Simulation summary

Calculations on an In atom (bonded to 6 O; 3.65 Å from the defect) at an O vacancy holding one H (charge +1; as H on metal; the missing O was bonded to 4 In; nearest metals In at 2.1 Å, In at 2.2 Å, In at 2.4 Å, In at 2.7 Å and Zn at 3.0 Å) in amorphous In-Ga-Zn-O (In:Ga:Zn = 2:1:3) with r²SCAN (remark: not checked against measurements; a learned potential made the glass; without the cell's charged background, about 0.2 eV higher per unit of positive charge; with the core hole its sign may differ) yield an initial-state In 1s core-level binding energy shift relative to the In average in the defect-free film of -0.05 eV and an initial-state In 1s core-level binding energy shift relative to the same atom in the defect-free structure of 0.17 eV.

With PBEsol on r2SCAN geometries, we obtain for germanium on an osmium site at an I2-type (0001) stacking fault in osmium [P6$_{3}$/mmc, #194] (remark: not checked against measurements; the reference site may not be converged) an E$_{seg}$ at the site nearest the fault plane, negative for binding of -0.622 eV.

With RPBE//rev-vdW-DF2, we obtain for Mo((CH$_{3}$)$_{3}$CN)2(N(CH$_{3}$)$_{2}$)2* → Mo((CH$_{3}$)$_{3}$CN)2(CH$_{3}$NCH$_{2}$)(N(CH$_{3}$)$_{2}$)* + H* on Mo(321) with 9.0 NH/nm² preadsorbed (slab cell with a surface area of 1.67 nm²) (remark: the layer rearranges into a higher form than its reference, and a lower one may exist; the search may have missed a lower arrangement of the layer; the clean surface's value is doubtful) a transition-state destabilisation relative to the clean surface, both energies referenced to the gas (positive = less stable) of 1.23 eV.

Calculations on a surface Cu atom (bonded to 9 Cu, and to C of the adsorbate; 0.1 Å above the adsorbate-free surface's top heavy atom; one of 3 alike) beside the adsorbed product of the step Me* → CH2* + H* (earlier: Me is adsorbed alone) on bare Cu(111) surface (coverage 1.14 × 10¹⁴ cm⁻²) with PBEsol ΔSCF on r2SCAN+rVV10 geometries (remark: the product may have lower forms) yield an E$_{B}$(Cu 2p3/2) (E$_{F}$ = 0, calibrated to one experimental line) of 932.74 eV and a Cu 2p3/2 binding energy shift relative to the substrate peak of -0.07 eV.

With transition-state theory on HSE06-D3(BJ)//r2SCAN+rVV10 with a CCSD(T) cluster correction, we obtain for the reaction OH* + EtOH → OEt* + H2O (surface group's replacement) on α-cristobalite SiO$_{2}$(101) with a single-silanol surface concentration of 4.9 × 10¹⁴ cm⁻² (A$_{cell}$ = 1.63 nm²) (remark: not checked against measurements) a log10 of the gas-surface reaction rate per available site (s⁻¹) at a reactant partial pressure of 1 Torr and 100 °C of -10.1, a log10 of the gas-surface reaction rate per available site (s⁻¹) at a reactant partial pressure of 1 Torr and 200 °C of -7.9, a log10 of the gas-surface reaction rate per available site (s⁻¹) at a reactant partial pressure of 1 Torr and 300 °C of -6.4, a log10 of the gas-surface reaction rate per available site (s⁻¹) at a reactant partial pressure of 1 Torr and 400 °C of -5.4, a decadic logarithm of the unimolecular rate constant (s⁻¹) for reaction of the adsorbed complex at 100 °C of -8.4 and a decadic logarithm of the unimolecular rate constant (s⁻¹) for reaction of the adsorbed complex at 200 °C of -4.1.

Calculations on (Hf, C)-codoped Al$_{0.75}$Sc$_{0.25}$N in the layered hexagonal structure (buckling fixed at zero, 4.17% cation and 4.17% anion substitution, respectively) (fully relaxed, single Al$_{34}$Sc$_{12}$Hf$_{2}$C$_{2}$N$_{46}$ SQS) with HSE06 on r2SCAN+rVV10 geometries (remark: not checked against measurements) yield a VBM position with the wurtzite VBM as zero, anion-aligned of 1.01 eV and a LUMO level relative to the wurtzite phase's LUMO, aligned at the anions of -0.33 eV.

With RPBE on r2SCAN geometries, we obtain for a Cd interstitial defect (Cd$_{\mathrm{i}}$) in ditungsten carbide [P$\bar{3}$1m, #162] (remark: not checked against measurements) a heat of solution of Cd from bulk cadmium of 7.34 eV.

With r2SCAN ΔSCF on r2SCAN+rVV10 geometries, we obtain for a C atom (in C3H7O; bonded to H, O and 2 C) of reacted acetone (turned into C3H7O (with H from the slab, on Si)) on hydrogen-passivated Si(111) surface with one H per outermost Si atom (coverage 0.87 × 10¹⁴ cm⁻²) (remark: other products may be lower) an E$_{B}$(C 1s) (adsorbate-free surface E$_{vac}$ = 0, calibrated to one experimental line) of 290.97 eV.

With r2SCAN molecular dynamics, we obtain for the recoil ejection of HfF from the surface of hydroxylated monoclinic HfO2(001), with 7.6 bridging OH per nm², then modified (added HF: 0.9 per nm²) (18.02 eV recoil of HfF as a whole along the outward surface normal, 6 Hf-O bonds to the surface, Hf 1.90 Å below the highest atom, 1.06 nm² cell, 0 K, single trajectory, departing fragment = kicked atoms plus any ligands still attached, minus any atoms that broke away) (remark: may be off, as the trajectory didn't conserve energy well) a fragment rise at 13.3 fs of 0.55 angstrom, a fragment rise at 25.3 fs of 1.01 angstrom, a fragment rise at 40.3 fs of 1.54 angstrom, a fragment rise at 55.3 fs of 2.01 angstrom, a fragment rise at 73.3 fs of 2.52 angstrom and a fragment rise at 93.53 fs of 3.02 angstrom.

Calculations on the reaction Ir(CH2CHCH2)(CO)3(g) + 3/4 N2H4(g) → Ir(s) + 3/2 C2H4(g) + 3 CO(g) + H2(g) + 3/4 N2(g) with ωB97M-V with measured sublimation enthalpies (remark: this method missed its lab check) yield a reaction enthalpy ΔH at T = 298 K of 0.57 eV.

Calculations on a Ga atom (bonded to 5 O; 3.85 Å from the defect) at an O vacancy holding one H (charge -1; as H on metal; the missing O was bonded to 1 In, 1 Ga and 1 Zn; nearest metals In at 1.8 Å, Zn at 2.1 Å, Ga at 2.3 Å, In at 3.2 Å and In at 3.3 Å) in amorphous In-Ga-Zn-O (In:Ga:Zn = 2:3:1) with LAK on r2SCAN geometries (remark: such values missed their lab check; a learned potential made the glass; it may ionize in a larger cell; metals trap two of the electrons, and in HSE06 such forms are almost never as stable as charge +1; includes a lasting rearrangement of the glass) yield a gallium-71 quadrupolar coupling C_Q of -12.4 MHz.

With HSE06, we obtain for an Al–N defect pair (AlY–NO) in C-type yttria (ground-state configuration in each charge state) (remark: not checked against measurements) a relaxation volume in charge state 0 of -10.0 Å3.

Calculations on Al–N(CH$_{3}$)$_{2}$ bond scission in adsorbed Al(N(CH$_{3}$)$_{2}$)2(EtCp) giving Al(N(CH$_{3}$)$_{2}$)(EtCp)* + N(CH$_{3}$)$_{2}$* on RuAl(110) with mixed Al/Ru termination with harmonic transition-state theory on r2SCAN+rVV10//rev-vdW-DF2 (remark: the same calculation in rev-vdW-DF2 missed its lab check on barriers; an adsorbate's ring lies on the surface, and has nearly left its metal; the slab's lower magnetic state isn't used) yield a log10 of the forward rate constant in s⁻¹ at 200 °C of -0.1, a log10 of the forward rate constant in s⁻¹ at 300 °C of 2.4, a log10 of the forward rate constant in s⁻¹ at 400 °C of 4.1 and a log₁₀(k_−1/s⁻¹), reverse step, per site with θ = 1 for each reacting adsorbate, T = 300 °C of 6.8.

Calculations on a Mo atom (bonded to 2 O at 2.15 to 2.25 Å and 7 Mo at 2.54 to 3.12 Å; 3.0 Å from the defect's centre; in the electrode's outer plane) at La on Mo's site (0.6 Å outside the electrode's outer plane) in a stack of Mo(110)/a-Al$_{2}$O$_{3}$/Mo(110) (+6.2 O/nm²) with r²SCAN (remark: one small model of the interface; the stack has a lower, rebuilt form) yield a q$_{Bader}$(Mo) in the ground state of 0.27 e.

Calculations on a C–Cl defect pair (CSi–ClC) in 4H-silicon carbide (hk configuration, C(h) and Si(k) sites, total magnetic moment 0 μ_B for q = +1 and 1 μ_B for q = 0) with DD-r2SCAN + one-dimensional multiphonon theory with HSE06 coupling (remark: from an extrapolated curve; near or past the s-wave limit, so it only shows fast capture; such values missed their lab check badly, and real capture can be far faster) yield an electron capture cross section by direct multiphonon emission at 300 K for the defect in charge state +1 of 3.9e-13 cm².

Calculations on a S–H defect pair (S$_{\mathrm{N}}$–H$_{\mathrm{i}}$) in cubic boron nitride (charge 0, C3v symmetry, local vibrational mode: the highest of 2, mainly a stretch of B-H) with HSE06 at r2SCAN's lattice yield a harmonic wavenumber of 2973 1/cm.

With r²SCAN, we obtain for an O atom (bonded to 1 Ga and 3 Zn; 3.32 Å from the defect) at interstitial H (charge -1; as H on metal; nearest metals Zn at 1.6 Å, Zn at 1.7 Å, Zn at 2.7 Å, Zn at 2.9 Å and Zn at 3.0 Å) in amorphous GaZnO_x (Ga/Zn = 1/5) (remark: not checked against measurements; a learned potential made the glass; usually not the lowest form at this charge; includes a lasting rearrangement of the glass; without the cell's charged background, about 0.2 eV higher per unit of positive charge; with the core hole its sign may differ) an initial-state O 1s core-level binding energy shift relative to the O average in the defect-free film of 0.27 eV and an initial-state O 1s core-level binding energy shift relative to the same atom in the defect-free structure of -0.08 eV.

Calculations on an O atom (bonded to 3 Hf at 2.02 to 2.20 Å; 2.2 Å from the defect's centre; 4.1 Å into the amorphous HfO2 from the interface) at an O vacancy (charge +2; 3.2 Å into the amorphous HfO2 from the interface) in a stack of single-layer WS$_{2}$ with an amorphous HfO$_{2}$ overlayer with r2SCAN ΔSCF on HSE06+D3(BJ) geometries (remark: atoms' shifts narrowly missed their lab check; one small model of the interface) yield a ΔBE (O 1s, same atom, with defect minus without) of 0.87 eV.

Calculations on a surface Zn atom (bonded to 2 F and 2 O, and to Cl of the adsorbate; 1.2 Å below the adsorbate-free surface's top heavy atom) beside reacted AlCl3 (split into AlCl2 (on F and O) and Cl (on Zn)) on fluorinated ZnO(10$\bar{1}$0) (wurtzite) with F at 11.9 per nm² (coverage 0.75 × 10¹⁴ cm⁻²) with PBEsol ΔSCF on r2SCAN+rVV10 geometries (remark: its lab check passed, but had no case like this; the surface is metastable, as it has a lower form; its calibration, in a metal, may not carry over; other products may be lower) yield an E$_{B}$(Zn 2p3/2) (adsorbate-free surface E$_{vac}$ = 0, calibrated to one experimental line) of 1028.10 eV.

With LAK on r2SCAN geometries, we obtain for an O atom (of a hydroxyl; neighbours Zn at 2.14 Å (which has 4 O), In at 2.24 Å (6 O), In at 2.38 Å (6 O); H at 0.988 Å; 0.99 Å from the defect) at interstitial H (charge -1; as a hydroxyl; nearest metals In at 2.6 Å, In at 2.6 Å, In at 2.8 Å, In at 2.9 Å and Zn at 2.9 Å) in amorphous In-Ga-Zn-O (In:Ga:Zn = 10:1:1) (remark: such values missed their lab check; a learned potential made the glass; metals trap two of the electrons, and in HSE06 such forms are almost never as stable as charge +1; includes a lasting rearrangement of the glass) an electric quadrupole coupling constant C_Q of the O-17 nucleus of -5.63 MHz and an asymmetry parameter of the nuclear quadrupole interaction of 0.25.

Calculations on dissociation of adsorbed cyclo[CH(SiI$_{2}$)CHCHCHCH] into adsorbed cyclo[CH(SiI)CHCHCHCH] and adsorbed I on the Si/Ti-terminated C54-TiSi$_{2}$(131) slab (axis convention a < b < c) with r2SCAN+rVV10//rev-vdW-DF2 (remark: not checked against measurements) yield a reaction energy with each species adsorbed separately of -0.67 eV.

Calculations on an In atom (with a share of the trapped electrons; neighbours O at 2.09, 2.23, 2.28 and 2.32 Å; nearest metal Zn at 3.12 Å; 2.8 Å from the defect) at interstitial H (charge -1; as a hydroxyl; nearest metals In at 2.4 Å, In at 2.6 Å, Zn at 2.7 Å, Zn at 2.7 Å and In at 2.8 Å) in amorphous InZnO_x (In/Zn = 2/1) with LAK on r2SCAN geometries (remark: such values missed their lab check, which had only other elements; a learned potential made the glass; it may ionize in a larger cell; metals trap two of the electrons, and in HSE06 such forms are almost never as stable as charge +1) yield a ¹¹⁵In C_Q of -173 MHz and an asymmetry parameter of the nuclear quadrupole interaction of 0.82.

Calculations on the gas-phase reaction Cu(acac)2 + O → Cu(CH$_{3}$C(O)CHC(CH$_{2}$)O)(acac) + OH (acac: acetylacetonate) with r2SCAN-D4//ωB97X-D3(BJ) (remark: the same calculation in ωB97M-V missed its lab check on activation energies) yield an enthalpy barrier at 298 K with respect to the free reactants on the doublet potential energy surface of -5.9 kJ mol⁻¹.

With PBEsol on HSE06 geometries, we obtain for an Al–Hf defect pair (AlSi–HfSi) in beta-silicon nitride (charge 0, spin 1/2, about Cs symmetry, nucleus: Si with 4 N at 1.73 to 1.75 Å, 3.26 Å from the atom with the most spin, mean of 2 alike) (remark: the isotropic part lacks core polarization) an A$_{iso}$(²⁹Si) of 4.27 MHz and an axial component b of the ²⁹Si hyperfine tensor (A∥ = a + 2b) of -0.34 MHz.

With harmonic transition-state theory on optB88-vdW//rev-vdW-DF2, we obtain for the reaction Rh(EtCp)(chd)* → Rh(cyclo[CH2CHCHCHCHCH])(EtCp)* + H* on Rh(111) precovered with 5.7 NH per nm² (1.57 nm² cell, chd: 1,3-cyclohexadiene) (remark: the same calculation in rev-vdW-DF2 missed its lab check on clean surfaces' barriers; may be too fast, as any rise to the separated fragments isn't counted) a log10 of the forward rate constant in s⁻¹ at 200 °C of 0.0, a log10 of the forward rate constant in s⁻¹ at 300 °C of 2.3, a log10 of the forward rate constant in s⁻¹ at 400 °C of 3.9 and a log10 γ (reaction probability per gas-phase collision with the surface, no blocking by the layer, 300 °C) of -5.4.

Calculations on three-coordinated Si defect (2 × Si, 1 × O neighbors) near the interface of Si(001) with SiO$_{2}$ (1.2 Å into the Si from interface 1, total charge 0, reaction: Si-H → bare Si + H on a nearby anion) with r²SCAN (remark: one path at one site in one model; the products have a lower arrangement; only H's modes are counted; the same calculation in HSE06 missed its lab check) yield a zero-point vibrational energy (ZPVE) correction to the forward barrier height, with H of -0.092 eV, a zero-point vibrational energy (ZPVE) correction to the forward barrier height, deuterium case of -0.065 eV, a zero-point energy correction to the reverse barrier for hydrogen of -0.170 eV, a zero-point shift of the backward barrier, ²H of -0.120 eV, a zero-point energy of the products minus that of the reactants, with hydrogen of 0.078 eV and a zero-point energy contribution to ΔE of reaction, with deuterium of 0.055 eV.

Calculations on a surface O atom (bonded to H and Ge, and to Al of the adsorbate; 0.1 Å below the adsorbate-free surface's top heavy atom) beside the adsorbed product of the step O-H* + AlMe2(OiPr) → O-AlMe(OiPr)* + CH4 on Ge(100)-(2×1):H,OH with one of each on every dimer and all OH along the same edge of the row (coverage 0.78 × 10¹⁴ cm⁻²) with r2SCAN ΔSCF on r2SCAN+rVV10 geometries (remark: its lab check passed, but had no case like this; the product may have lower forms) yield an E$_{B}$(O 1s) (adsorbate-free surface E$_{vac}$ = 0, calibrated to one experimental line) of 537.46 eV.

Calculations on an O atom (bonded to 2 Ga and 1 Zn at 1.84 to 1.94 Å) (the 2nd highest in coupling of 3 such) in amorphous GaZnO_x (Ga/Zn = 2/1) (no defects, quench #5) with r²SCAN (remark: such values missed their lab check; a learned potential made the glass) yield an electric quadrupole coupling constant C_Q of the O-17 nucleus of 4.68 MHz and an asymmetry parameter of the nuclear quadrupole interaction of 0.34.

With PBEsol on r2SCAN geometries, we obtain for an extra K atom in amorphous Ta4N (relaxed from the largest voids, mean over sites) (remark: not checked against measurements; a learned potential made the glass) a heat of solution relative to bulk K of 4.50 eV.

Calculations on an Mg atom on the Ga site of a Ga dangling bond backed by three N, near the interface of Si$_{3}$N$_{4}$ on the polar faces of Al$_{0.25}$Ga$_{0.75}$N (interface 1: metal-face Al$_{0.25}$Ga$_{0.75}$N(0001)/Si$_{3}$N$_{4}$, 0.6 Å into Al$_{0.25}$Ga$_{0.75}$N) with HISS (remark: one site in one model; a hybrid's energy for a metal is a doubtful reference; not checked against measurements) yield a passivation reaction energy (negative if exothermic) exchanging atoms with hcp Mg and α-Ga (Fermi level at mid-gap of Al0.25Ga0.75N) of -0.82 eV.

With DD-r2SCAN, we obtain for a Na substitutional on Al (NaAl) in wurtzite aluminum nitride (total spin moment of 3 μB in the +1 charge state and 2 μB in the 0 charge state) (remark: the spin is unsure; such values missed their lab check) a classical (Franck-Condon) emission energy for radiative electron capture at charge +1 of 4.47 eV, a vertical excitation energy from the defect level to the CBM, initial charge state 0 of 5.95 eV, a vertical luminescence energy for valence-band hole capture, initial defect charge 0 of 0.69 eV and a vertical excitation energy from the VBM to the defect level, initial charge state +1 of 2.17 eV.

Calculations on Hf on Si's site near the interface of Hf0.5Zr0.5O2/SiO2 on Si(001) (in amorphous Hf$_{0.5}$Zr$_{0.5}$O$_{2}$, 0.1 Å from the first SiO$_{2}$/Hf$_{0.5}$Zr$_{0.5}$O$_{2}$ interface (interface 2), site coordinated by 4 O) with HSE06 (remark: one site in one model; shallow levels aren't counted) yield a defect charge stable across the Si bandgap of 0.00 e.